DFT results

Task: estimate the PBEsol result for a rhodium substitutional on iridium in BaIrSnGe in P4/nmm (1 of 8 replaced).
Answer: average DOS within approximately ±0.4 eV of the Fermi level 0.438 states/eV per atom

Q: What does vdW-DF give for Ti4MoCu3 in P4/mmm?
A: The average DOS within approximately ±0.4 eV of the Fermi level is 1.046 states/eV per atom, the spin polarization near E_F is 3.31 % and the largest local magnetic moment (spin contribution) is 0.735 μ_B.

Q: What does r2SCAN give for Mn2VGeN in I4/mcm (remark: doubtful)?
A: The average DOS within approximately ±0.4 eV of the Fermi level is 0.547 states/eV per atom, the spin polarization near E_F is -42.46 % and the largest local magnetic moment (spin contribution) is 3.461 μ_B.

Q: What does HISS give for neutral phosphorus on the hafnium site in ordered Hf0.25Zr0.75P in Pm-3m (32-atom host supercell)?
A: The average DOS within approximately ±0.4 eV of the Fermi level is 0.350 states/eV per atom.

Task: estimate the HSEsol result for Ta4NbMo3 in Pmmm.
Answer: average DOS within approximately ±0.4 eV of the Fermi level 0.804 states/eV per atom

Q: What does PBEsol give for an indium substitutional on palladium (6-fold site) in La6Pd13Zn4 in Im-3m (1 of 26 replaced)?
A: The average DOS within approximately ±0.4 eV of the Fermi level is 0.382 states/eV per atom.

Task: estimate the HISS result for a neutral silver vacancy (site 2 of 5) in Ag12CuIn3 in P4/mmm (32-atom host supercell).
Answer: average DOS within approximately ±0.4 eV of the Fermi level 0.265 states/eV per atom

Q: What does PBEsol give for MnScBiFeO6 in R3?
A: The average DOS within approximately ±0.4 eV of the Fermi level is 0.389 states/eV per atom, the spin polarization near E_F is -95.82 % and the largest local magnetic moment (spin contribution) is 3.491 μ_B.

Task: estimate the LDA result for a neutral indium vacancy in La7In in Fm-3m (32-atom host supercell).
Answer: average DOS within approximately ±0.4 eV of the Fermi level 1.270 states/eV per atom

Q: What does BEEF-vdW give for an indium substitutional on tin in Rh7Sn in Fm-3m (1 of 4 replaced)?
A: The average DOS within approximately ±0.4 eV of the Fermi level is 1.138 states/eV per atom.

Task: estimate the HSE06 result for a manganese substitutional on copper in MoCuAl4 in P4/mmm (1 of 4 replaced).
Answer: average DOS within approximately ±0.4 eV of the Fermi level 0.393 states/eV per atom, spin polarization near E_F -7.12 %, total magnetic moment per cell 6.132 μ_B and largest local magnetic moment (spin contribution) 4.110 μ_B

Task: estimate the r2SCAN result for S substituting for Cl (3-fold site) in K4W2OCl10 in Fmmm (1 in 20).
Answer: average DOS within approximately ±0.4 eV of the Fermi level 0.507 states/eV per atom

Task: estimate the r2SCAN result for Fe substituting for Pt (site 5 of 5) in Pt5Se9Te in P1 (1 in 10).
Answer: average DOS within approximately ±0.4 eV of the Fermi level 0.215 states/eV per atom, spin polarization near E_F -18.01 %, total magnetic moment per cell 1.149 μ_B and largest local magnetic moment (spin contribution) 1.463 μ_B

Task: estimate the r²SCAN+rVV10 result for a neutral Ni-on-Pt antisite (8-fold site) in Pt2Ni3Sn4 in P3m1 (36-atom cell).
Answer: average DOS within approximately ±0.4 eV of the Fermi level 0.431 states/eV per atom

Task: estimate the rVV10 result for LuTi15Co16 in Fm-3m.
Answer: average DOS within approximately ±0.4 eV of the Fermi level 1.052 states/eV per atom, spin polarization near E_F 21.97 % and largest local magnetic moment (spin contribution) 0.957 μ_B

Q: What does vdW-DF3-opt2 give for neutral bismuth on the titanium site (site 2 of 2) in Ti4GeC2Bi in P-6m2 (32-atom host supercell)?
A: The average DOS within approximately ±0.4 eV of the Fermi level is 0.599 states/eV per atom.